C at the Σ3(110) twist GB in bcc W, interstitial segregant, 4.69 atoms/nm² of boundary
functional: LAK + Landauer transport
remark: the same calculation in r2SCAN missed its lab check on pure metals' clean boundaries; the functionals differ widely on the added resistance; may not be converged
solute-induced increase in specific grain boundary resistance: -0.59 fΩ m²
RA: 1.48 fΩ m²
mean electron reflection probability: 50.8 %
Landauer–Büttiker conductance per unit area: 0.3439 ×10¹⁵ S/m²

monoclinic hafnium oxide in P2₁/c, Sc-Ta pair (Sc_Hf–Ta_Hf), most favourable atomic arrangement for each defect charge
functional: HSE06
remark: the supercell may bias an open shell's anisotropy; not checked against measurements
defect level E(0/-1) − E_v, hydrostatic strain with ΔV/V₀ = -1.5%: 4.861 eV
defect level E(0/-1) − E_v, hydrostatic strain with ΔV/V₀ = +1.5%: 4.755 eV
thermodynamic transition level ε(0/-1) relative to the valence band maximum under -2% biaxial strain in the (001) plane: 4.949 eV
thermodynamic transition level ε(0/-1) relative to the valence band maximum under +2% biaxial strain in the (001) plane: 4.686 eV
Fermi level above E_V at which the stable charge state changes between 0 and -1, at -1% strain under uniaxial stress along [100]: 4.853 eV
Fermi level above E_V at which the stable charge state changes between 0 and -1, at +1% strain under uniaxial stress along [100]: 4.741 eV

CH3 adsorbed on Ir(111) precovered with 1.9 (Cp) per nm², 1.61 nm² cell
functional: optB88-vdW//rev-vdW-DF2
remark: the same calculation in rev-vdW-DF2 missed its lab check on clean surfaces; the layer has a lower arrangement that the search missed
adsorption energy E_ads (negative = bound): -2.13 eV

lone Sb adatom at a square-microfaceted A step on Ag(111)
functional: r²SCAN+rVV10
remark: this method missed its lab check on barriers
energy barrier for adatom hops across the upper terrace: 0.082 eV
energy barrier for hops parallel to the step, at its lower edge: 0.398 eV
downhill hopping barrier across the step, from the upper edge: 0.671 eV
Ehrlich–Schwoebel barrier for hopping (step-descent saddle energy minus terrace saddle energy): 0.494 eV
step-descent barrier by exchange, from the upper step edge: 0.064 eV
ESB for descent by exchange (descent transition state relative to terrace transition state): -0.112 eV

Pca2_1 Hf₀.₅Zr₀.₅O₂ (111) slab in vacuum (10 cation layers), spontaneous polarization along c, Hf/Zr/Hf/Zr plane sequence, 4 H₂O/45 Å² adsorbed on each face, 1 H⁺/45 Å² shifted from the + face to the − face
functional: one-shot HSE06 on r²SCAN+rVV10 orbitals and geometries
remark: not checked against measurements; some molecules are loosely bound and turn easily; sensitive to the arrangement of H
IP − IP_bare (each from the bulk valence band edge and averaged over both faces): -1.84 eV

gas-phase ion-pair formation e⁻ + WO2(NMe2) → WO2⁻ + NMe2⁺ (rearranged) + e⁻
functional: PBE0-D3(BJ)//ωB97X-D3(BJ)
remark: not checked against measurements
thermodynamic threshold (T = 0 K): 8.10 eV

cubic yttrium oxide, substitutional vanadium impurity at the Y site, Y sublattice position coordinated by 6 O atoms, mean separation 2.28 Å, total spin magnetization 1 μB (charge state +3), 0 μB (charge state +2)
functional: HSE06
remark: the host also self-traps holes; such energies were too low in their lab check
vertical valence-band-to-defect transition energy, initial charge +3: 1.64 eV

SiMe3(NHSiMe3) adsorbed on bare TiN(111), ending in Ti, coverage 0.68 × 10¹⁴ cm⁻², molecular state
functional: r²SCAN+rVV10
remark: the slab's magnetism is unchecked; the slab's magnetism is probably much exaggerated; at best metastable, as a reacted form is lower in r2SCAN+rVV10
length of the shortest adsorbate-to-surface C-Ti bond: 2.53 Å
length of the shortest adsorbate-to-surface N-Ti bond: 2.43 Å
length of the shortest adsorbate-to-surface H-Ti bond: 2.14 Å
largest change in Si-N bond length on adsorption: 0.059 Å
largest change in C-H bond length on adsorption: 0.032 Å
largest change in N-H bond length on adsorption: 0.021 Å